First-principles data

crystal, method, remark, E − E(Ama2) [meV atom⁻¹]
B2 WMo, rSCAN, doubtful: it includes the strain energy of another functional's geometry, -93.88
beta-quartz silica, BKS (force field), doubtful, -71.81